First-principles data

Formula & Space group & Case & Functional & Remark & Result \\
\hline
TiS & No. 187 & cell and coordinates from the r²SCAN meta-GGA & r2SCAN + Boltzmann transport with a constant mean free path & this method missed its lab check; a component's sign depends on the scattering that is assumed & initial slope dρ_H/dB of the ordinary Hall resistivity for B ∥ a at 295 K (negative if electron-like) 43.5 ×10⁻¹⁰ m³/C; ordinary Hall coefficient R$_0$ in the low-field limit (T = 295 K, H ∥ c, negative for electrons) -1.06 ×10⁻¹⁰ m³/C; directional mean of the ordinary Hall coefficient for ω$_{cτ}$ ≪ 1 at 295 K (R$_H$ < 0 for electrons) 28.6 ×10⁻¹⁰ m³/C \\
CaPdIn$_4$ & No. 63 & DFT-r2SCAN optimised structure, a$_0$ < c$_0$ < b$_0$ & HSE06 + Boltzmann transport with a constant mean free path & the same calculation in r2SCAN missed its lab check & initial slope dρ_H/dB of the ordinary Hall resistivity for B ∥ a at 295 K (negative if electron-like) 2.19 ×10⁻¹⁰ m³/C; low-field ordinary Hall constant at 295 K for a field applied along the b direction (positive if hole-like) 0.182 ×10⁻¹⁰ m³/C; ordinary Hall coefficient R$_0$ in the low-field limit (T = 295 K, H ∥ c, negative for electrons) 3.34 ×10⁻¹⁰ m³/C; directional mean of the ordinary Hall coefficient for ω$_{cτ}$ ≪ 1 at 295 K (R$_H$ < 0 for electrons) 1.90 ×10⁻¹⁰ m³/C \\
LaNiSi$_2$ & No. 63 & relaxed using the r2SCAN functional, c the shortest axis and b the longest & LAK + Boltzmann transport with a constant relaxation time & the same calculation in r2SCAN missed its lab check on Hall coefficients for a constant mean free path; so anisotropic that a polycrystal's value can lie far from the mean & initial slope dρ_H/dB of the ordinary Hall resistivity for B ∥ a at 295 K (negative if electron-like) 3.01 ×10⁻¹⁰ m³/C; low-field ordinary Hall constant at 295 K for a field applied along the b direction (positive if hole-like) 0.479 ×10⁻¹⁰ m³/C; ordinary Hall coefficient R$_0$ in the low-field limit (T = 295 K, H ∥ c, negative for electrons) 3.23 ×10⁻¹⁰ m³/C; directional mean of the ordinary Hall coefficient for ω$_{cτ}$ ≪ 1 at 295 K (R$_H$ < 0 for electrons) 2.24 ×10⁻¹⁰ m³/C \\
D023-ZrGa$_3$ & No. 139 & cell and coordinates from the r²SCAN meta-GGA & HSE06 + Boltzmann transport with a constant mean free path & the same calculation in r2SCAN missed its lab check; so anisotropic that a polycrystal's value can lie far from the mean & initial slope dρ_H/dB of the ordinary Hall resistivity for B ∥ a at 295 K (negative if electron-like) -1.04 ×10⁻¹⁰ m³/C; ordinary Hall coefficient R$_0$ in the low-field limit (T = 295 K, H ∥ c, negative for electrons) -0.732 ×10⁻¹⁰ m³/C; directional mean of the ordinary Hall coefficient for ω$_{cτ}$ ≪ 1 at 295 K (R$_H$ < 0 for electrons) -0.940 ×10⁻¹⁰ m³/C \\
Ca$_2$Pd$_3$Sb$_4$ & No. 139 & cell and coordinates from the r²SCAN meta-GGA & r2SCAN + Boltzmann transport with a constant mean free path & this method missed its lab check; a component's sign depends on the scattering that is assumed; may not be converged; so anisotropic that a polycrystal's value can lie far from the mean & initial slope dρ_H/dB of the ordinary Hall resistivity for B ∥ a at 295 K (negative if electron-like) 2.89 ×10⁻¹⁰ m³/C; ordinary Hall coefficient R$_0$ in the low-field limit (T = 295 K, H ∥ c, negative for electrons) 1.01 ×10⁻¹⁰ m³/C; directional mean of the ordinary Hall coefficient for ω$_{cτ}$ ≪ 1 at 295 K (R$_H$ < 0 for electrons) 2.26 ×10⁻¹⁰ m³/C \\
Ba$_2$MgIr$_4$Ge$_4$ & No. 63 & relaxed using the r2SCAN functional, b the shortest axis and c the longest & PBEsol + Boltzmann transport with a constant mean free path & the same calculation in r2SCAN missed its lab check; a component's sign depends on the scattering that is assumed; so anisotropic that a polycrystal's value can lie far from the mean & initial slope dρ_H/dB of the ordinary Hall resistivity for B ∥ a at 295 K (negative if electron-like) 5.50 ×10⁻¹⁰ m³/C; low-field ordinary Hall constant at 295 K for a field applied along the b direction (positive if hole-like) 7.47 ×10⁻¹⁰ m³/C; ordinary Hall coefficient R$_0$ in the low-field limit (T = 295 K, H ∥ c, negative for electrons) 12.1 ×10⁻¹⁰ m³/C; directional mean of the ordinary Hall coefficient for ω$_{cτ}$ ≪ 1 at 295 K (R$_H$ < 0 for electrons) 8.35 ×10⁻¹⁰ m³/C \\
α-Ta$_5$Si$_3$ & No. 140 & cell and coordinates from the r²SCAN meta-GGA & r2SCAN + Boltzmann transport with a constant mean free path & this method missed its lab check & initial slope dρ_H/dB of the ordinary Hall resistivity for B ∥ a at 295 K (negative if electron-like) -4.27 ×10⁻¹⁰ m³/C; ordinary Hall coefficient R$_0$ in the low-field limit (T = 295 K, H ∥ c, negative for electrons) -5.46 ×10⁻¹⁰ m³/C; directional mean of the ordinary Hall coefficient for ω$_{cτ}$ ≪ 1 at 295 K (R$_H$ < 0 for electrons) -4.67 ×10⁻¹⁰ m³/C \\
α-ThSi2-type LaGe$_2$ & - & cell and coordinates from the r²SCAN meta-GGA & HSE06 + Boltzmann transport with a constant relaxation time & the same calculation in r2SCAN missed its lab check on Hall coefficients for a constant mean free path & initial slope dρ_H/dB of the ordinary Hall resistivity for B ∥ a at 295 K (negative if electron-like) -2.65 ×10⁻¹⁰ m³/C; ordinary Hall coefficient R$_0$ in the low-field limit (T = 295 K, H ∥ c, negative for electrons) -9.53 ×10⁻¹⁰ m³/C; directional mean of the ordinary Hall coefficient for ω$_{cτ}$ ≪ 1 at 295 K (R$_H$ < 0 for electrons) -4.94 ×10⁻¹⁰ m³/C \\
Lu$_5$NiPb$_3$ & No. 193 & cell and coordinates from the r²SCAN meta-GGA & r2SCAN with spin–orbit coupling + Boltzmann transport with a constant relaxation time & the same calculation in r2SCAN missed its lab check on Hall coefficients for a constant mean free path & initial slope dρ_H/dB of the ordinary Hall resistivity for B ∥ a at 295 K (negative if electron-like) -3.88 ×10⁻¹⁰ m³/C; ordinary Hall coefficient R$_0$ in the low-field limit (T = 295 K, H ∥ c, negative for electrons) -5.42 ×10⁻¹⁰ m³/C; directional mean of the ordinary Hall coefficient for ω$_{cτ}$ ≪ 1 at 295 K (R$_H$ < 0 for electrons) -4.40 ×10⁻¹⁰ m³/C \\
ScPtIn & P-62m & r2SCAN structure & r2SCAN with spin–orbit coupling + Boltzmann transport with a constant mean free path & the same calculation in r2SCAN missed its lab check; so anisotropic that a polycrystal's value can lie far from the mean & initial slope dρ_H/dB of the ordinary Hall resistivity for B ∥ a at 295 K (negative if electron-like) 1.79 ×10⁻¹⁰ m³/C; ordinary Hall coefficient R$_0$ in the low-field limit (T = 295 K, H ∥ c, negative for electrons) 11.2 ×10⁻¹⁰ m³/C; directional mean of the ordinary Hall coefficient for ω$_{cτ}$ ≪ 1 at 295 K (R$_H$ < 0 for electrons) 4.94 ×10⁻¹⁰ m³/C \\
CuTe$_2$ & No. 205 & cell and coordinates from the r²SCAN meta-GGA & HSE06 + Boltzmann transport with a constant relaxation time & the same calculation in r2SCAN missed its lab check on Hall coefficients for a constant mean free path & initial slope dρ_H/dB of the ordinary Hall resistivity at 295 K (negative if electron-like) 1.93 ×10⁻¹⁰ m³/C \\
SrNiIn$_4$ & No. 63 & DFT-r2SCAN optimised structure, a$_0$ < c$_0$ < b$_0$ & r2SCAN + Boltzmann transport with a constant relaxation time & this method missed its lab check on Hall coefficients for a constant mean free path & initial slope dρ_H/dB of the ordinary Hall resistivity for B ∥ a at 295 K (negative if electron-like) -0.361 ×10⁻¹⁰ m³/C; low-field ordinary Hall constant at 295 K for a field applied along the b direction (positive if hole-like) 0.442 ×10⁻¹⁰ m³/C; ordinary Hall coefficient R$_0$ in the low-field limit (T = 295 K, H ∥ c, negative for electrons) 2.71 ×10⁻¹⁰ m³/C; directional mean of the ordinary Hall coefficient for ω$_{cτ}$ ≪ 1 at 295 K (R$_H$ < 0 for electrons) 0.929 ×10⁻¹⁰ m³/C \\
YMgAg & No. 189 & cell and coordinates from the r²SCAN meta-GGA & PBEsol + Boltzmann transport with a constant mean free path & the same calculation in r2SCAN missed its lab check; so anisotropic that a polycrystal's value can lie far from the mean & initial slope dρ_H/dB of the ordinary Hall resistivity for B ∥ a at 295 K (negative if electron-like) 2.18 ×10⁻¹⁰ m³/C; ordinary Hall coefficient R$_0$ in the low-field limit (T = 295 K, H ∥ c, negative for electrons) 10.4 ×10⁻¹⁰ m³/C; directional mean of the ordinary Hall coefficient for ω$_{cτ}$ ≪ 1 at 295 K (R$_H$ < 0 for electrons) 4.93 ×10⁻¹⁰ m³/C \\
BaCu$_2$Sb$_2$ & No. 129 & cell and coordinates from the r²SCAN meta-GGA & r2SCAN + Boltzmann transport with a constant relaxation time & this method missed its lab check on Hall coefficients for a constant mean free path; so anisotropic that a polycrystal's value can lie far from the mean & initial slope dρ_H/dB of the ordinary Hall resistivity for B ∥ a at 295 K (negative if electron-like) 5.63 ×10⁻¹⁰ m³/C; ordinary Hall coefficient R$_0$ in the low-field limit (T = 295 K, H ∥ c, negative for electrons) 1.63 ×10⁻¹⁰ m³/C; directional mean of the ordinary Hall coefficient for ω$_{cτ}$ ≪ 1 at 295 K (R$_H$ < 0 for electrons) 4.29 ×10⁻¹⁰ m³/C \\
RhAs & Pnma & r2SCAN structure, axes b < a < c & LAK + Boltzmann transport with a constant mean free path & the same calculation in r2SCAN missed its lab check; the mean Hall coefficient's sign depends on the scattering that is assumed & initial slope dρ_H/dB of the ordinary Hall resistivity for B ∥ a at 295 K (negative if electron-like) -0.607 ×10⁻¹⁰ m³/C; low-field ordinary Hall constant at 295 K for a field applied along the b direction (positive if hole-like) -2.23 ×10⁻¹⁰ m³/C; ordinary Hall coefficient R$_0$ in the low-field limit (T = 295 K, H ∥ c, negative for electrons) -1.68 ×10⁻¹⁰ m³/C; directional mean of the ordinary Hall coefficient for ω$_{cτ}$ ≪ 1 at 295 K (R$_H$ < 0 for electrons) -1.50 ×10⁻¹⁰ m³/C \\
LaIrGe & No. 109 & cell and coordinates from the r²SCAN meta-GGA & r2SCAN with spin–orbit coupling + Boltzmann transport with a constant relaxation time & the same calculation in r2SCAN missed its lab check on Hall coefficients for a constant mean free path & initial slope dρ_H/dB of the ordinary Hall resistivity for B ∥ a at 295 K (negative if electron-like) 5.56 ×10⁻¹⁰ m³/C; ordinary Hall coefficient R$_0$ in the low-field limit (T = 295 K, H ∥ c, negative for electrons) -1.23 ×10⁻¹⁰ m³/C; directional mean of the ordinary Hall coefficient for ω$_{cτ}$ ≪ 1 at 295 K (R$_H$ < 0 for electrons) 3.30 ×10⁻¹⁰ m³/C \\
Sc$_3$TlB & No. 221 & cell and coordinates from the r²SCAN meta-GGA & LAK + Boltzmann transport with a constant mean free path & the same calculation in r2SCAN missed its lab check & initial slope dρ_H/dB of the ordinary Hall resistivity at 295 K (negative if electron-like) 5.49 ×10⁻¹⁰ m³/C \\
hcp Zn & P63/mmc & r2SCAN structure & PBEsol + Boltzmann transport with a constant relaxation time & the same calculation in r2SCAN missed its lab check on Hall coefficients for a constant mean free path; a component's sign depends on the scattering that is assumed & initial slope dρ_H/dB of the ordinary Hall resistivity for B ∥ a at 295 K (negative if electron-like) -0.471 ×10⁻¹⁰ m³/C; ordinary Hall coefficient R$_0$ in the low-field limit (T = 295 K, H ∥ c, negative for electrons) 1.70 ×10⁻¹⁰ m³/C; directional mean of the ordinary Hall coefficient for ω$_{cτ}$ ≪ 1 at 295 K (R$_H$ < 0 for electrons) 0.253 ×10⁻¹⁰ m³/C \\
LuGa$_3$ & No. 221 & cell and coordinates from the r²SCAN meta-GGA & HSE06 + Boltzmann transport with a constant relaxation time & the same calculation in r2SCAN missed its lab check on Hall coefficients for a constant mean free path & initial slope dρ_H/dB of the ordinary Hall resistivity at 295 K (negative if electron-like) -2.50 ×10⁻¹⁰ m³/C \\
B2 LaTl & - & - & r2SCAN + Boltzmann transport with electron-phonon scattering & this method missed its lab check on Hall coefficients for a constant mean free path & initial slope dρ_H/dB of the ordinary Hall resistivity at 295 K (negative if electron-like) -9.07 ×10⁻¹⁰ m³/C; lattice-scattering-limited Hall mobility at 295 K 16 cm² V⁻¹ s⁻¹ \\
SnMo6Se8 & R-3 & r2SCAN structure & HSE06 + Boltzmann transport with a constant mean free path & the same calculation in r2SCAN missed its lab check; the mean Hall coefficient's sign depends on the scattering that is assumed & initial slope dρ_H/dB of the ordinary Hall resistivity for B ∥ a at 295 K (negative if electron-like) 7.47 ×10⁻¹⁰ m³/C; ordinary Hall coefficient R$_0$ in the low-field limit (T = 295 K, H ∥ c, negative for electrons) 1.21 ×10⁻¹⁰ m³/C; directional mean of the ordinary Hall coefficient for ω$_{cτ}$ ≪ 1 at 295 K (R$_H$ < 0 for electrons) 5.38 ×10⁻¹⁰ m³/C \\
C54 TiGe2 & Fddd & r2SCAN structure, axes a < b < c & PBEsol + Boltzmann transport with a constant relaxation time & the same calculation in r2SCAN missed its lab check on Hall coefficients for a constant mean free path; the mean Hall coefficient's sign depends on the scattering that is assumed & initial slope dρ_H/dB of the ordinary Hall resistivity for B ∥ a at 295 K (negative if electron-like) -0.843 ×10⁻¹⁰ m³/C; low-field ordinary Hall constant at 295 K for a field applied along the b direction (positive if hole-like) -1.36 ×10⁻¹⁰ m³/C; ordinary Hall coefficient R$_0$ in the low-field limit (T = 295 K, H ∥ c, negative for electrons) -1.23 ×10⁻¹⁰ m³/C; directional mean of the ordinary Hall coefficient for ω$_{cτ}$ ≪ 1 at 295 K (R$_H$ < 0 for electrons) -1.14 ×10⁻¹⁰ m³/C \\
KHg2-type SrAl$_2$ & - & DFT-r2SCAN optimised structure, a$_0$ < c$_0$ < b$_0$ & HSE06 + Boltzmann transport with a constant relaxation time & the same calculation in r2SCAN missed its lab check on Hall coefficients for a constant mean free path; a component's sign depends on the scattering that is assumed; so anisotropic that a polycrystal's value can lie far from the mean & initial slope dρ_H/dB of the ordinary Hall resistivity for B ∥ a at 295 K (negative if electron-like) 3.89 ×10⁻¹⁰ m³/C; low-field ordinary Hall constant at 295 K for a field applied along the b direction (positive if hole-like) 27.1 ×10⁻¹⁰ m³/C; ordinary Hall coefficient R$_0$ in the low-field limit (T = 295 K, H ∥ c, negative for electrons) 7.29 ×10⁻¹⁰ m³/C; directional mean of the ordinary Hall coefficient for ω$_{cτ}$ ≪ 1 at 295 K (R$_H$ < 0 for electrons) 12.8 ×10⁻¹⁰ m³/C \\
MoRhP & Pnma & r2SCAN structure, axes b < a < c & r2SCAN with spin–orbit coupling + Boltzmann transport with a constant mean free path & the same calculation in r2SCAN missed its lab check; the mean Hall coefficient's sign depends on the scattering that is assumed; so anisotropic that a polycrystal's value can lie far from the mean & initial slope dρ_H/dB of the ordinary Hall resistivity for B ∥ a at 295 K (negative if electron-like) 7.31 ×10⁻¹⁰ m³/C; low-field ordinary Hall constant at 295 K for a field applied along the b direction (positive if hole-like) -17.6 ×10⁻¹⁰ m³/C; ordinary Hall coefficient R$_0$ in the low-field limit (T = 295 K, H ∥ c, negative for electrons) -5.38 ×10⁻¹⁰ m³/C; directional mean of the ordinary Hall coefficient for ω$_{cτ}$ ≪ 1 at 295 K (R$_H$ < 0 for electrons) -5.22 ×10⁻¹⁰ m³/C \\
Chevrel-phase TlMo$_6$S$_8$ & - & cell and coordinates from the r²SCAN meta-GGA & r2SCAN with spin–orbit coupling + Boltzmann transport with a constant relaxation time & the same calculation in r2SCAN missed its lab check on Hall coefficients for a constant mean free path & initial slope dρ_H/dB of the ordinary Hall resistivity for B ∥ a at 295 K (negative if electron-like) -13.3 ×10⁻¹⁰ m³/C; ordinary Hall coefficient R$_0$ in the low-field limit (T = 295 K, H ∥ c, negative for electrons) -9.61 ×10⁻¹⁰ m³/C; directional mean of the ordinary Hall coefficient for ω$_{cτ}$ ≪ 1 at 295 K (R$_H$ < 0 for electrons) -12.1 ×10⁻¹⁰ m³/C \\
La$_5$Pb$_3$P & No. 193 & cell and coordinates from the r²SCAN meta-GGA & PBEsol + Boltzmann transport with a constant mean free path & the same calculation in r2SCAN missed its lab check; its Fermi surface is small, so slight doping could change this greatly; the mean Hall coefficient's sign depends on the scattering that is assumed & initial slope dρ_H/dB of the ordinary Hall resistivity for B ∥ a at 295 K (negative if electron-like) -4.92 ×10⁻¹⁰ m³/C; ordinary Hall coefficient R$_0$ in the low-field limit (T = 295 K, H ∥ c, negative for electrons) -223 ×10⁻¹⁰ m³/C; directional mean of the ordinary Hall coefficient for ω$_{cτ}$ ≪ 1 at 295 K (R$_H$ < 0 for electrons) -77.5 ×10⁻¹⁰ m³/C \\
hcp Ru & P63/mmc & - & PBEsol + Boltzmann transport with electron-phonon scattering & the same calculation in r2SCAN missed its lab check on Hall coefficients for a constant mean free path & initial slope dρ_H/dB of the ordinary Hall resistivity for B ∥ a at 295 K (negative if electron-like) 1.76 ×10⁻¹⁰ m³/C; ordinary Hall coefficient R$_0$ in the low-field limit (T = 295 K, H ∥ c, negative for electrons) 1.80 ×10⁻¹⁰ m³/C; directional mean of the ordinary Hall coefficient for ω$_{cτ}$ ≪ 1 at 295 K (R$_H$ < 0 for electrons) 1.77 ×10⁻¹⁰ m³/C; phonon-limited Hall mobility at 295 K from direction-averaged transport coefficients 30 cm² V⁻¹ s⁻¹ \\
Pt$_5$TlSi & No. 123 & cell and coordinates from the r²SCAN meta-GGA & LAK + Boltzmann transport with a constant relaxation time & the same calculation in r2SCAN missed its lab check on Hall coefficients for a constant mean free path & initial slope dρ_H/dB of the ordinary Hall resistivity for B ∥ a at 295 K (negative if electron-like) 4.81 ×10⁻¹⁰ m³/C; ordinary Hall coefficient R$_0$ in the low-field limit (T = 295 K, H ∥ c, negative for electrons) 2.06 ×10⁻¹⁰ m³/C; directional mean of the ordinary Hall coefficient for ω$_{cτ}$ ≪ 1 at 295 K (R$_H$ < 0 for electrons) 3.89 ×10⁻¹⁰ m³/C \\
SrAu$_2$Si$_2$ & No. 139 & cell and coordinates from the r²SCAN meta-GGA & r2SCAN with spin–orbit coupling + Boltzmann transport with a constant relaxation time & the same calculation in r2SCAN missed its lab check on Hall coefficients for a constant mean free path & initial slope dρ_H/dB of the ordinary Hall resistivity for B ∥ a at 295 K (negative if electron-like) 0.750 ×10⁻¹⁰ m³/C; ordinary Hall coefficient R$_0$ in the low-field limit (T = 295 K, H ∥ c, negative for electrons) -0.797 ×10⁻¹⁰ m³/C; directional mean of the ordinary Hall coefficient for ω$_{cτ}$ ≪ 1 at 295 K (R$_H$ < 0 for electrons) 0.235 ×10⁻¹⁰ m³/C \\
Zr$_5$Sn$_3$N & No. 193 & cell and coordinates from the r²SCAN meta-GGA & r2SCAN + Boltzmann transport with a constant mean free path & this method missed its lab check & initial slope dρ_H/dB of the ordinary Hall resistivity for B ∥ a at 295 K (negative if electron-like) 4.68 ×10⁻¹⁰ m³/C; ordinary Hall coefficient R$_0$ in the low-field limit (T = 295 K, H ∥ c, negative for electrons) 10.7 ×10⁻¹⁰ m³/C; directional mean of the ordinary Hall coefficient for ω$_{cτ}$ ≪ 1 at 295 K (R$_H$ < 0 for electrons) 6.69 ×10⁻¹⁰ m³/C \\
Zr9Pt11 & I4/m & r2SCAN structure & HSE06 + Boltzmann transport with a constant relaxation time & the same calculation in r2SCAN missed its lab check on Hall coefficients for a constant mean free path; the mean Hall coefficient's sign depends on the scattering that is assumed & initial slope dρ_H/dB of the ordinary Hall resistivity for B ∥ a at 295 K (negative if electron-like) -2.56 ×10⁻¹⁰ m³/C; ordinary Hall coefficient R$_0$ in the low-field limit (T = 295 K, H ∥ c, negative for electrons) 8.98 ×10⁻¹⁰ m³/C; directional mean of the ordinary Hall coefficient for ω$_{cτ}$ ≪ 1 at 295 K (R$_H$ < 0 for electrons) 1.28 ×10⁻¹⁰ m³/C \\
D022 Al$_3$Ta & - & cell and coordinates from the r²SCAN meta-GGA & r2SCAN + Boltzmann transport with a constant mean free path & this method missed its lab check; the mean Hall coefficient's sign depends on the scattering that is assumed; the bands' parts of the mean Hall coefficient nearly cancel, so unequal scattering could change even its sign & initial slope dρ_H/dB of the ordinary Hall resistivity for B ∥ a at 295 K (negative if electron-like) -8.92 ×10⁻¹⁰ m³/C; ordinary Hall coefficient R$_0$ in the low-field limit (T = 295 K, H ∥ c, negative for electrons) 43.2 ×10⁻¹⁰ m³/C; directional mean of the ordinary Hall coefficient for ω$_{cτ}$ ≪ 1 at 295 K (R$_H$ < 0 for electrons) 8.46 ×10⁻¹⁰ m³/C \\